Simulation summary

Calculations on the reaction BuSH → SBu* + H* (by S-H scission, opening one of the surface's Si-O bonds; BuSH = butanethiol) on α-cristobalite SiO2(101) with 4.9 single silanols per nm² (1.63 nm² cell, gas at 10 Pa) with transition-state theory on r2SCAN+rVV10 (remark: this method missed its lab check on sticking probabilities; the product can fall back, so it assumes a further step that takes 1 s; with estimated vibrations) yield a log10 of the net rate per site in s⁻¹ at 150 °C, ignoring competing reactions of -26.7, a log10 of the net rate per site in s⁻¹ at 250 °C, ignoring competing reactions of -24.4, a log10 of the net rate per site in s⁻¹ at 350 °C, ignoring competing reactions of -22.8 and a log10 of the net rate per site in s⁻¹ at 450 °C, ignoring competing reactions of -21.7. With transition-state theory on rev-vdW-DF2//r2SCAN+rVV10, we obtain for the reaction N-H* + Mo(NtBu)2(NMe2)2 → N-Mo(NtBu)2(NMe2)* + HNMe2 (Mo(NtBu)2(NMe2)2 = bis(tert-butylimido)bis(dimethylamido)molybdenum) at a full inhibitor layer of acetylacetone (enol) (bound by Hacac + NH2* → C5H7O2* + NH3; 3.4 per nm²) on amorphous Si<sub>3</sub>N<sub>4</sub>, surface groups: 4.3 NH<sub>2</sub>/nm² + 4.3 NH/nm² (1.16 nm² cell, gas at 10 Pa) (remark: not checked against measurements; crowded by its periodic images; from a constrained structure, not a true saddle; its edge-sharing tetrahedra may be unusually reactive; one patch of a glass that a learned potential made; the final products' energy is unknown; the slab has a lower form; with estimated vibrations) a log10 of the net rate per site in s⁻¹ at 150 °C, ignoring competing reactions of -86.6, a log10 of the net rate per site in s⁻¹ at 250 °C, ignoring competing reactions of -71.0 and a log10 of the net rate per site in s⁻¹ at 350 °C, ignoring competing reactions of -60.4. With transition-state theory on HSE06-D3(BJ)//r2SCAN+rVV10, we obtain for the reaction O-[C3H9Si]* + MoO2Br2 → O-MoO2Br* + [C3H9Si]Br at a full inhibitor layer of (dimethylamino)trimethylsilane (bound by SiMe3(NMe2) + H* → SiC3H9* + C2H7N; 2.7 per nm²), less one molecule per cell, on a-Al<sub>2</sub>O<sub>3</sub> (7.2 OH/nm²) (1.11 nm² cell, gas at 10 Pa) (remark: not checked against measurements; one patch of a glass that a learned potential made; the slab has a lower form; with estimated vibrations) a log10 of the net rate per site in s⁻¹ at 250 °C, ignoring competing reactions of -2.7, a log10 of the net rate per site in s⁻¹ at 400 °C, ignoring competing reactions of -0.5 and a log10 of the net rate per site in s⁻¹ at 550 °C, ignoring competing reactions of -0.4. Calculations on the reaction Hf(OiPr)4 → Hf(OiPr)3* + OiPr* (Hf(OiPr)4 = tetraisopropoxohafnium) at a full inhibitor layer of bis(dimethylamino)dimethylsilane (bound by SiMe2(NMe2)2 → SiC4H12N* + C2H6N*; 1.3 per nm²) on W (110), bare (1.48 nm² cell, gas at 10 Pa) with transition-state theory on r2SCAN+rVV10 (remark: not checked against measurements; from a constrained structure, not a true saddle; the inhibitors move aside, over an unknown barrier; the product can fall back, so it assumes a further step that takes 1 s; with estimated vibrations) yield a log10 of the net rate per site in s⁻¹ at 150 °C, ignoring competing reactions of -20.2, a log10 of the net rate per site in s⁻¹ at 250 °C, ignoring competing reactions of -19.3 and a log10 of the net rate per site in s⁻¹ at 350 °C, ignoring competing reactions of -19.2.